- Cu₂O(111) at zero adsorbate coverage, reaction Cu* + TiF4(g) → [1 Ti in Cu's place, with 3 F adsorbed]* + CuF(g) at a top Cu atom (originally bonded to 1 O), surface unit cell of 1.24 nm²: HSE06-D3(BJ)//r²SCAN+rVV10 (remark: not checked against measurements; a state may be metastable; its electronic state is in doubt; the new atom lies far from the old one's site) energy change of the conversion reaction 2.46 eV
- underdense amorphous InGaZnO₄ of density 4.75 g/cm³, O atom (neighbours Ga at 1.86 Å (which has 4 O), In at 2.13 Å (5 O), In at 2.24 Å (5 O), In at 2.25 Å (5 O); 2.49 Å from the defect) at an O vacancy holding two H (charge 0; as two H on metals; the missing O was bonded to 2 In and 1 Ga; nearest metals Ga at 1.7 Å, In at 2.0 Å, In at 2.4 Å, Ga at 3.3 Å and Zn at 3.8 Å): r2SCAN (remark: such values missed their lab check; a learned potential made the glass) ¹⁷O C_Q 2.28 MHz, EFG asymmetry parameter η 0.58